According to r2SCAN+rVV10, a surface O atom (bonded to 2 Si, and to Zr of the adsorbate; 0.6 Å below the adsorbate-free surface's top heavy atom) beside intact adsorbed Zr(NEtMe)4 on dehydrated amorphous SiO$_2$ with strained, exposed Si sites and 1.4 free OH/nm² (adsorbed at an areal density of 0.69/nm²) (remark: one small patch, and a learned potential made the glass; the surface is metastable, as it has a lower form; at best metastable, as a reacted form is lower) has a shortest O-Si bond distance of 1.63 Å, a longest O–Si bond length of 1.90 Å and a distance from surface O to the bonded Zr atom of the adsorbate of 2.36 Å.